{"compound": "Si3N4 layer on the (001) surface of silicon", "system": "Si atom (bonded to 4 Si at 2.37 to 2.50 Å; 2.4 Å from the defect's centre; 2.3 Å into the Si from the interface) at a Si vacancy with added 2 H (charge -1; spin moment 1 μB; 4.3 Å into the Si from the interface) in a stack", "method": "HSE06 ΔSCF", "remark": "atoms' shifts narrowly missed their lab check; one small model of the interface; the mean of any spin-split line; the frozen core made Si's shifts 12% too large in test molecules", "XPS binding-energy shift of Si 2p from the same atom's defect-free value [eV]": -0.34}
{"compound": "gas-phase ion-pair formation e⁻ + MgCl(OEt) → Mg(OEt)⁺ + Cl⁻ + e⁻", "method": "PBE0-D3(BJ)//ωB97X-D3(BJ)", "remark": "not checked against measurements", "thermodynamic threshold energy at 0 K [eV]": 8.50}
{"compound": "bare (100) face of TiN", "system": "thiophene adsorbed, 1.16 nm² periodic slab model", "method": "transition-state theory on r2SCAN+rVV10", "remark": "not checked against measurements", "Arrhenius activation energy of molecular desorption at 250 °C [eV]": 1.25, "log10(ν_des / s⁻¹) for desorption of the intact molecule at 250 °C": 18.2, "lg(k_des/s⁻¹), molecular desorption, T = 150 °C": 3.3, "lg(k_des/s⁻¹), molecular desorption, T = 250 °C": 6.2, "lg(k_des/s⁻¹), molecular desorption, T = 350 °C": 8.1, "lg(k_des/s⁻¹), molecular desorption, T = 450 °C": 9.4}
{"compound": "MoS2/WS2/WS2 van der Waals heterostructure (bottom/middle/top) in the AbA/BaB/AcA configuration", "system": "bottom-up stacking notation, uppercase anions, strained into a commensurate 1×1 cell", "method": "HSE06 on r2SCAN+rVV10 geometries", "remark": "not checked against measurements", "fraction of the CBM probability density in layer 2 from the bottom [%]": 0.00, "fraction of the CBM probability density in layer 3 from the bottom [%]": 0.00}
{"compound": "the gas-phase dissociative electron attachment e⁻ + Te(NH2)2 → Te(NH2) + NH2⁻", "method": "r2SCAN-D4//ωB97X-D3(BJ)", "remark": "not checked against measurements", "thermodynamic threshold energy at 0 K [eV]": 1.60}
{"compound": "gas-phase silyl-transfer TS leading from the reactants Sn(CH3)4 and SiH4 to the products Sn(SiH3)(CH3)3 and CH4", "system": "singlet PES", "method": "ωB97X-D3(BJ)", "magnitude of ν_imag [cm⁻¹]": 1426, "Sn···H separation in the additional bonding contact between the reactants [Å]": 2.01, "Mayer bond order (MBO) of the additional Sn–H bond linking the reactants": 0.20, "overall charge on the first reactant's atoms by Hirshfeld (stockholder) partitioning [e]": 0.30}
{"compound": "amorphous SiO2 on amorphous InGaZnO4 (model 2)", "system": "Ga atom (bonded to 5 O at 1.83 to 2.06 Å; 4.8 Å into the amorphous InGaZnO4 from the interface) in a stack", "method": "PBEsol ΔSCF on HSE06 geometries", "remark": "atoms' shifts narrowly missed their lab check; one small model of the interface", "ΔEB(Ga 2p) referenced to the average line position inside the a-InGaZnO4 layer [eV]": 0.17, "initial-state Ga 2p CLS (vs. a-InGaZnO4 interior average) [eV]": 0.16, "Ga 2p binding-energy shift due to final-state effects (reference: average line inside the amorphous InGaZnO4 film) [eV]": 0.01}
{"compound": "monoclinic ZrO2 (P21/c) alloyed with Al and W at 12.5% and 6.25% of the metal sites, respectively", "system": "zero external stress, random alloy modelled by one Zr26Al4W2O64 SQS", "method": "r2SCAN+rVV10", "mean Born effective charge on Al atoms [e]": 3.41, "mean Born effective charge on Zr atoms [e]": 5.27, "mean Born effective charge on W atoms [e]": 6.46, "mean Born effective charge on O atoms [e]": -2.56}